Simulation summary

electron-impact dissociative attachment of SiClBr2 gas forming SiClBr and Br⁻ / PBE0-D3(BJ)//ωB97X-D3(BJ) (remark: not checked against measurements) / thermochemical threshold energy at 0 K: -0.92 eV